We ran r2SCAN+rVV10 on Mg2Cd8Be10Se15S5 (Pc) and found that its atomic volume is 21.0 Å^3/atom.
When monoclinic Li$_5$Be$_2$Mo$_8$Si$_{12}$B$_2$N$_{32}$ (C2/m) is calculated with r2SCAN+rVV10, the atomic volume is 9.5 Å^3/atom.
We ran r2SCAN meta-GGA on tetragonal ZnGa$_2$GeAs$_4$ (I$\bar{4}$) and found that its atomic volume is 22.6 Å^3/atom.
We ran r2SCAN+rVV10 on Ba12Ga3AlTe2O24 (Cmmm) and found that its atomic volume is 15.4 Å^3/atom.
When monoclinic SrCaInTaO$_6$ (Pc) is calculated with r2SCAN meta-GGA, the atomic volume is 13.0 Å^3/atom.
When hexagonal MgHfS$_2$ (P6$_3$/mmc) is calculated with r2SCAN meta-GGA, the atomic volume is 17.1 Å^3/atom.
When triclinic BaHf$_3$TiV$_7$O$_{24}$ (P1) is calculated with HSE06 hybrid DFT, the atomic volume is 14.4 Å^3/atom.
When orthorhombic ScMn$_2$Fe$_4$Sn$_6$ (Cmmm) is calculated with r2SCAN meta-GGA, the atomic volume is 17.5 Å^3/atom.
We ran r2SCAN+rVV10 on monoclinic TeSe$_5$ (C2) and found that its atomic volume is 27.9 Å^3/atom.
When rhombohedral ZnSCl$_2$ (R3) is calculated with r2SCAN meta-GGA, the atomic volume is 28.5 Å^3/atom.
We ran r2SCAN+rVV10 on hexagonal In$_4$AsP$_3$ (P6$_3$mc) and found that its atomic volume is 26.1 Å^3/atom.
We ran r2SCAN+U on Co16SbO3(TeO3)7F16 (Pm) and found that its atomic volume is 12.5 Å^3/atom.
We ran HSE06 hybrid DFT on Ag5Pd2In5(SO4)12 (P2/m) and found that its atomic volume is 13.8 Å^3/atom.
When monoclinic Ca$_6$As$_2$Se$_3$ (C2/m) is calculated with r2SCAN meta-GGA, the atomic volume is 29.5 Å^3/atom.
We ran r2SCANh on Sr23LaPaTe7O48 (P-1) and found that its atomic volume is 15.0 Å^3/atom.
When monoclinic SbO$_2$(OH)·H$_2$O (P2$_1$) is calculated with r2SCAN+rVV10, the atomic volume is 8.4 Å^3/atom.